Computed values

HSE06 gives the CoRuMgGe (110) surface (F4̄3m) (6.3 Å thick layer) (remark: doubtful: the cells may be in different spin or electronic states, so their differences needn't come from the stated change) a vacuum work function of 4.1 eV.